Computed values

crystal & symmetry & system & lab value & theory & remark & result \\
\hline
Ti$_{10}$ON & #2 & +2% strain along [001], no Poisson relaxation & - & PET-OMat-S (machine-learned potential) & - & ΔE vs. the undeformed cell 4.148 meV per atom; uniaxial stress (tension positive) 4.325 GPa \\
Pb$_2$HgTe$_3$ & #71 & - & - & PBEsol & - & near-Fermi-level density of states (DOS, window half-width ≈ 0.2 eV) 0.313 states/eV per atom \\
NbIrGe & P-42m & - & - & PBEsol & - & lowest ω$_{opt}$(Γ) (< 0 if imaginary) 92.10 cm-1 \\
CaCrCl$_6$ & #148 & - & - & LDA & - & net spin moment 0.25 μB per atom \\
CH$_7$P$_7$O$_4$ & #7 & biaxial ε$_∥$ = +1%, (100) plane & - & r²SCAN+D3(BJ) & - & ΔE vs. the undeformed cell 0.236 meV per atom; direction-averaged in-plane stress σ$_{ip}$ (positive for tension) 0.241 GPa \\
HfZrVS$_6$ & #146 & constrained to the HfZrVSe$_6$ lattice & - & vdW-DF & - & net spin moment 0.11 μB per atom \\
SiSb$_4$Te$_7$ & #164 & - & - & HSE06 & - & computed band gap 0.46 eV \\
GdZnSi & #187 & - & - & r²SCAN & - & longitudinal wave velocity of the polycrystalline aggregate 5.126 km s⁻¹; transverse elastic wave velocity in the polycrystal 3.165 km s⁻¹; Debye temperature (elastic) 382.7 K \\
ZrMn2Pd9 & P4/mmm & - & - & PET-OMat-S (machine-learned potential) & - & average volume per atom 15.5 A^3/atom \\
Hf$_2$Mn$_3$Fe & #166 & (10-10) biaxial strain, ε$_∥$ = +2.25%, ε$_⊥$ = 0 & - & PBEsol & - & spin polarization near the Fermi level 14.68 %; highest spin moment of any atom 1.629 μ_B; direction-averaged in-plane stress σ$_{ip}$ (positive for tension) 9.563 GPa \\
In$_8$P$_3$Sb$_5$ & #8 & Cm-ordered, unlike-pair fraction 29% & - & MS-B86bl & doubtful: it includes the strain energy of another functional's geometry & formation energy from the elements -0.11 eV per atom \\
PdNiPtSi$_2$ & #26 & biaxial ε$_∥$ = +1.2%, (100) plane & - & SevenNet-0 (machine-learned potential) & doubtful: it relaxed to a cell whose proportions differ from the given one's by over 8% & ΔE vs. the undeformed cell 2.580 meV per atom; direction-averaged in-plane stress σ$_{ip}$ (positive for tension) 2.662 GPa \\
NiTa$_2$Se$_6$ & #12 & under an applied pressure of 1.5 GPa & - & r²SCAN+rVV10 & - & a 12.30 Å; b-axis length 3.374 Å; c-axis lattice parameter 10.24 Å; ρ 7.851 g/cm^3; average nearest-neighbor distance 2.440 Å; shortest Ni nearest-neighbour distance 2.304 Å \\
NaSnCl$_3$ & #6 & - & - & SevenNet-l3i5 (machine-learned potential) & - & formation energy from the elements -1.35 eV per atom \\
Co4CuPt3 & Cm & - & - & PBEsol & - & near-Fermi-level density of states (DOS, window half-width ≈ 0.2 eV) 0.997 states/eV per atom; spin polarization near the Fermi level -66.87 %; highest spin moment of any atom 1.816 μ_B \\
Ba$_4$Sn$_3$Ge$_9$ & #8 & uniaxially strained by +1.6% along [001] & - & r²SCAN & - & average volume per atom 26.9 A^3/atom \\
SnS$_2$ & #187 & - & SnS2 (P-3m1): refractive index 2.85 (in the basal plane) & rev-vdW-DF2 & - & onset energy of strong light absorption (abs. coeff. 10/μm) 2.144 eV; optical reflectivity at a wavelength of 589 nm 29.92 %; real part of the complex refractive index at 589 nm 3.356; extinction coefficient k at 589 nm 0.428; real part of the complex refractive index at 193 nm 1.779; extinction coefficient k at 193 nm 2.781 \\
Pb$_4$Zr$_3$O$_{10}$ & #139 & constrained to the Ba$_4$Zr$_3$O$_{10}$ lattice & - & HSE06 & - & computed band gap 3.11 eV \\
Al$_6$N$_4$PAs & #156 & - & - & SevenNet-0 (machine-learned potential) & doubtful: it relaxed to a cell whose proportions differ from the given one's by over 8% & K$_0$ 125 GPa \\
CdZn$_3$Se$_3$Te & #44 & - & - & PBEsol & - & average volume per atom 25.2 A^3/atom \\
Be$_2$Zn$_3$S$_5$ & #160 & - & - & PBEsol & without LO-TO splitting & highest optical phonon frequency at Γ 611 cm-1 \\
WIr4Ag3 & I4/mmm & - & - & r²SCAN & - & ρ 17.20 g/cm^3; average nearest-neighbor distance 2.725 Å; a 3.979 Å; c-axis lattice parameter 15.57 Å; mean bond length between the Ir site and its 12 nearest neighbours 2.794 Å \\
ZrCo$_3$Ge$_2$Si$_2$ & #6 & - & - & PBEsol & - & K$_0$ 161 GPa \\
BaBiCuTe3 & Cmcm & - & - & r²SCAN & - & average volume per atom 32.3 A^3/atom \\